Task: estimate the MACE-MPA-0 (machine-learned potential) result for AlC₆Nb₁₂Si₅ (P6̄2m, hexagonal).
Answer: bulk elastic modulus 177 GPa